We ran Boltzmann transport at a constant relaxation time (r2SCAN's bands fitted to HSE06's, with spin-orbit coupling) on PbSb2Te4 [R-3m] (temperature: 600, bands: hse06, doping: 20) and found that its S (p-type, 10²⁰ cm⁻³, 600 K, constant τ) is 171 μV/K, its conductivity effective mass at a hole concentration of 10²⁰ cm⁻³ and 600 K is 0.28 m_e, its p-type Fermi surface complexity factor N_v*K* at 10²⁰ cm⁻³ and 600 K is 4.9, its power factor S²σ at optimal hole doping at 600 K for a relaxation time of 10 fs is 31.6 μW/(cm K²), its (S²σ)_max for hole doping along the highest-PF axis (CRTA, τ = 10 fs, T = 600 K) is 35.3 μW/(cm K²) and its peak σS² along the most favourable axis relative to σS² along the least favourable axis at equal p-type doping (600 K) is 1.4.

When AgFe2Mo3O12 [P-1] (gap: HSE06, wavelength: 589, thickness: 30) is calculated with r2SCAN+U, the theoretical Kane energy at the minimum direct band gap is 0.00 eV.